{"compound": "Al0.1875Ga0.8125N/In0.125Al0.75Ga0.125N heterostructure on a (0001) Al0.1875Ga0.8125N substrate", "method": "HSE06 with spin–orbit coupling", "remark": "this method failed a lab check: barrier for holes", "valence-band offset (first layer minus the second layer) [eV]": 0.221}
{"compound": "β-Ga2O3/β-Al0.25Ga1.75O3 heterostructure on a (010) β-AlGaO3 substrate", "method": "a dielectric-dependent hybrid with spin–orbit coupling", "remark": "this method failed a lab check: barrier for holes", "valence-band offset (first layer minus the second layer) [eV]": -0.0127}
{"compound": "NaSbO3/PbHf0.25Ge0.75O3 heterostructure on a (001) LSAT substrate", "method": "a dielectric-dependent hybrid with spin–orbit coupling", "valence-band offset (first layer minus the second layer) [eV]": -1.70, "computed bandgap of the first layer [eV]": 3.63, "computed bandgap of the second layer [eV]": 3.13}
{"compound": "β-Al0.25In0.25Ga1.5O3/β-Al1.25In0.25Ga0.5O3 on β-Al0.5Ga1.5O3(−201)", "method": "a dielectric-dependent hybrid with spin–orbit coupling", "remark": "this method failed a lab check: barrier for holes", "valence-band offset (first layer minus the second layer) [eV]": 0.240}
{"compound": "AgTaO3/CaSnO3 heterostructure on a (001) SrZr0.25Ti0.75O3 substrate", "method": "a dielectric-dependent hybrid with spin–orbit coupling", "valence-band offset (first layer minus the second layer) [eV]": 1.32, "computed bandgap of the first layer [eV]": 3.28, "computed bandgap of the second layer [eV]": 4.97}
{"compound": "AlAs0.0625P0.9375/ZnS heterostructure on a (110) AlAs0.0625P0.9375 substrate", "method": "HSE06 with spin–orbit coupling", "valence-band offset (first layer minus the second layer) [eV]": 0.646, "computed bandgap of the first layer [eV]": 2.21, "computed bandgap of the second layer [eV]": 3.14}
{"compound": "AgNbO3/CaHfO3 heterostructure on a (001) AgNbO3 substrate", "method": "a dielectric-dependent hybrid with spin–orbit coupling", "valence-band offset (first layer minus the second layer) [eV]": 1.17, "computed bandgap of the first layer [eV]": 2.26, "computed bandgap of the second layer [eV]": 6.72}
{"compound": "β-Al0.75In0.25GaO3/β-Al1.5In0.5O3 heterostructure on a (001) β-Al1.5In0.5O3 substrate", "method": "a dielectric-dependent hybrid with spin–orbit coupling", "remark": "this method failed a lab check: barrier for holes", "valence-band offset (first layer minus the second layer) [eV]": 0.215}
{"compound": "β-Al0.5In0.25Ga1.25O3/β-Al0.5Ga1.5O3 on β-Al0.5In0.25Ga1.25O3(001)", "method": "a dielectric-dependent hybrid with spin–orbit coupling", "remark": "this method failed a lab check: barrier for holes", "valence-band offset (first layer minus the second layer) [eV]": 0.0115}
{"compound": "β-Al0.5Ga1.5O3/β-Al1.5In0.25Ga0.25O3 heterostructure on a (−201) β-Ga2O3 substrate", "method": "a dielectric-dependent hybrid with spin–orbit coupling", "remark": "this method failed a lab check: barrier for holes", "valence-band offset (first layer minus the second layer) [eV]": 0.160}
{"compound": "Ge/Zn0.5Cd0.5S heterostructure on a (110) Ge substrate", "method": "HSE06 with spin–orbit coupling", "valence-band offset (first layer minus the second layer) [eV]": 2.03, "computed bandgap of the first layer [eV]": 0.716, "computed bandgap of the second layer [eV]": 2.54}
{"compound": "Al0.25Ga0.75N/In0.125Ga0.875N heterostructure on a (0001) GaN substrate", "method": "HSE06 with spin–orbit coupling", "remark": "this method failed a lab check: barrier for holes", "valence-band offset (first layer minus the second layer) [eV]": -0.317}
{"compound": "Al0.6875Ga0.3125N/AlN heterostructure on a (0001) In0.0625Al0.9375N substrate", "method": "HSE06 with spin–orbit coupling", "remark": "this method failed a lab check: barrier for holes", "valence-band offset (first layer minus the second layer) [eV]": 0.146}
{"compound": "PbGeO3/NaSbO3 on SrGeO3(001)", "method": "a dielectric-dependent hybrid with spin–orbit coupling", "valence-band offset (first layer minus the second layer) [eV]": 1.94, "computed bandgap of the first layer [eV]": 0.864, "computed bandgap of the second layer [eV]": 4.03}
{"compound": "Ge/AlAs0.375P0.625 heterostructure on a (110) Ge substrate", "method": "HSE06 with spin–orbit coupling", "valence-band offset (first layer minus the second layer) [eV]": 1.44, "computed bandgap of the first layer [eV]": 0.716, "computed bandgap of the second layer [eV]": 1.99}
{"compound": "β-In0.25Ga1.75O3/β-Al1.25In0.5Ga0.25O3 heterostructure on a (−201) β-Al0.25In0.25Ga1.5O3 substrate", "method": "a dielectric-dependent hybrid with spin–orbit coupling", "remark": "this method failed a lab check: barrier for holes", "valence-band offset (first layer minus the second layer) [eV]": 0.0963}
{"compound": "LaGaO3/KTa0.5Nb0.5O3 heterostructure on a (001) GdScO3 substrate", "method": "a dielectric-dependent hybrid with spin–orbit coupling", "valence-band offset (first layer minus the second layer) [eV]": -0.0185, "computed bandgap of the first layer [eV]": 5.56, "computed bandgap of the second layer [eV]": 3.33}
{"compound": "PbHf0.25Ti0.75O3/CaSnO3 heterostructure on a (001) BaHf0.25Ti0.75O3 substrate", "method": "a dielectric-dependent hybrid with spin–orbit coupling", "valence-band offset (first layer minus the second layer) [eV]": 1.74, "computed bandgap of the first layer [eV]": 2.48, "computed bandgap of the second layer [eV]": 4.60}
{"compound": "Al0.625Ga0.375N/GaN heterostructure on a (10−10) Al0.3125Ga0.6875N substrate", "method": "HSE06 with spin–orbit coupling", "remark": "this method failed a lab check: barrier for holes", "valence-band offset (first layer minus the second layer) [eV]": -0.537}
{"compound": "CaZr0.5Ge0.5O3/Ba0.5Sr0.5TiO3 heterostructure on a (001) CaZr0.5Ge0.5O3 substrate", "method": "a dielectric-dependent hybrid with spin–orbit coupling", "valence-band offset (first layer minus the second layer) [eV]": -0.895, "computed bandgap of the first layer [eV]": 6.66, "computed bandgap of the second layer [eV]": 3.30}
{"compound": "KNbO3/LaSc0.75In0.25O3 heterostructure on a (001) BaHf0.25Ti0.75O3 substrate", "method": "a dielectric-dependent hybrid with spin–orbit coupling", "valence-band offset (first layer minus the second layer) [eV]": 0.166, "computed bandgap of the first layer [eV]": 2.82, "computed bandgap of the second layer [eV]": 6.41}